DFT results

At the HISS level, the (11-20) face of Al3Cu3Ir2 (No. 156) (10.4-Å-thick slab) shows a DOS within ~0.2 eV of E_F of 0.313 states/eV per atom.
At the GGA-PBEsol level, the (001) face of Mo8NbTa2 (No. 12) (20.5-Å-thick slab) shows a DOS within ~0.2 eV of E_F of 0.660 states/eV per atom.
At the BEEF-vdW level, the (010) face of Mo5Nb (No. 12) (6.7-Å-thick slab) (remark: doubtful) shows a DOS within ~0.2 eV of E_F of 1.010 states/eV per atom.
At the r²SCAN level, the (100) surface of HfZrZn4 (Immm) (6.4 Å film) shows a DOS within ~0.2 eV of E_F of 0.953 states/eV per atom.
According to r²SCAN, ThFe2Ge2 (I4/mmm) has a DOS within ~0.2 eV of E_F of 0.622 states/eV per atom.
At the HSE level, the (11-20) face of SeSiY2 (No. 166) (6.1-Å-thick slab) shows a DOS within ~0.2 eV of E_F of 0.630 states/eV per atom.
According to GGA-PBEsol, the (10-10) face of AlHfNi (No. 189) (17.7-Å-thick slab) has a DOS within ~0.2 eV of E_F of 0.534 states/eV per atom.
According to r²SCAN+rVV10, the (10-10) face of Al3Ge2Mg3Pd (No. 189) (17.5-Å-thick slab) has a DOS within ~0.2 eV of E_F of 0.266 states/eV per atom.
According to r²SCAN+SOC, the (001) surface of MgY6Ru5 (Immm) (14.4 Å film) has a DOS within ~0.2 eV of E_F of 0.763 states/eV per atom.
At the HSE level, the (110) surface of V4W3Cr (P4/mmm) (4.3 Å film) shows a DOS within ~0.2 eV of E_F of 1.120 states/eV per atom.
At the HISS+SOC level, a (101) film of Ca5Ag4Zn (about 7 Å thick ({510} on the underlying cubic axes)) shows a DOS within ~0.2 eV of E_F of 0.455 states/eV per atom.
At the r²SCAN level, the (110) face of Pd3Ti2 (No. 63) (4.4-Å-thick slab) shows a DOS within ~0.2 eV of E_F of 1.056 states/eV per atom.
According to GGA-PBEsol, the (10-10) face of Al6RuSi2 (No. 189) (5.8-Å-thick slab) has a DOS within ~0.2 eV of E_F of 0.321 states/eV per atom.
At the r²SCAN level, the (101) face of Ca5GaZn4 (No. 123) (10.6-Å-thick slab) shows a DOS within ~0.2 eV of E_F of 0.536 states/eV per atom.
According to TASK, Ag7Cu3 (No. 123) has a DOS within ~0.2 eV of E_F of 0.260 states/eV per atom.
According to BEEF-vdW, the (001) face of GaScTa (No. 129) (14.9-Å-thick slab) (remark: doubtful) has a DOS within ~0.2 eV of E_F of 0.555 states/eV per atom.
At the r²SCAN level, a slab model of the (111) surface of CoPt3 (thickness ≈ 11 Å, Ti substituted for the outermost Co) shows a DOS within ~0.2 eV of E_F of 0.973 states/eV per atom, an electron spin polarization in an energy window around E_F of -3.66 % and a maximum spin magnetic moment on a single atom of 2.330 Bohr magnetons.
At the HSE level, a slab model of the (100) surface of AgHfNb (thickness ≈ 8 Å, Cu substituted for the outermost Ag) shows a DOS within ~0.2 eV of E_F of 0.665 states/eV per atom.
According to GGA-PBEsol, the (001) face of Nb2Sn (No. 139) (18.1-Å-thick slab) has a DOS within ~0.2 eV of E_F of 0.876 states/eV per atom.
According to BEEF-vdW, the (101) face of FeGe3V4 (No. 140) (8.5-Å-thick slab) has a DOS within ~0.2 eV of E_F of 0.785 states/eV per atom, an electron spin polarization in an energy window around E_F of 4.82 % and a maximum spin magnetic moment on a single atom of 2.419 Bohr magnetons.
At the BEEF-vdW level, Pt3Rh (No. 166) shows a DOS within ~0.2 eV of E_F of 1.860 states/eV per atom and a mean Fermi velocity ⟨v_F⟩ of 3.493 10⁵ m/s.
At the r²SCAN+SOC level, the (100) face of ScTeY (No. 129) (10.5-Å-thick slab) shows a DOS within ~0.2 eV of E_F of 0.824 states/eV per atom.
According to r²SCAN+rVV10, the (100) surface of NbPd4 (I4/m) (9.4 Å film) has a DOS within ~0.2 eV of E_F of 0.631 states/eV per atom.
According to rev-vdW-DF2, a sheet of CuClI (C2/m) (1 layer) has a DOS within ~0.2 eV of E_F of 0.752 states/eV per atom.